ordered Ba0.5Sr0.5ZrO3 in Cmcm | DFT-r2SCAN | mean electron effective mass 0.60 m_e
W2MoS6 in Cm, freestanding sheet, N = 3 layers | AM05 (remark: doubtful) | electron affinity 4.3 eV
TaWN2 in P3m1, (11-20) surface, 6.1 Å film | DFT-PBEsol | electron affinity 3.9 eV
ThCoGa4 in Cmcm | DFT-PBEsol | formation energy -0.5 eV/atom
beta-Ge3N4 in P63/m, neutral N monovacancy (V(N)) (site 2 of 2), N-rich environment, 28 atoms per supercell | DFT (LDA) (remark: doubtful: it includes the strain energy of another functional's geometry) | formation energy 3.1 eV
ordered Ge0.5Si0.5P in Cm, freestanding sheet, N = 3 layers | PBE+D3(BJ) | calculated band gap 0.5 eV
ordered Cd0.5Zn1.5SnO4 in Imm2, neutral O monovacancy (V(O)) (next to 1 Cd, 1 Sn and 2 Zn), 28-atom supercell, referenced to the pure elements | DFT-PBEsol | formation energy 3.2 eV
SnGeSi4 in Imm2, neutral Si vacancy (next to 2 Ge and 2 Si), 30-atom cell, from the pure elements | DFT (LDA) (remark: doubtful: it includes the strain energy of another functional's geometry) | formation energy 3.2 eV